{"formula": "YMgIr", "sg": "Pnma, #62", "xc": "r2SCAN", "volume [Å³ per atom]": 20.4}
{"formula": "ZrAg₄As₃", "sg": "P2₁/m, #11", "xc": "r2SCAN+rVV10", "theoretical band gap [eV]": 0.00}
{"formula": "Cu₄ZnS₃", "sg": "C2, #5", "xc": "derived from AFQMC on cohesion (with the RPA's size correction)", "correlation contribution to the cohesive energy [eV per atom]": 1.80}
{"formula": "ZnBe3Se4", "sg": "P-43m", "xc": "HSE06", "theoretical least direct gap [eV]": 3.56}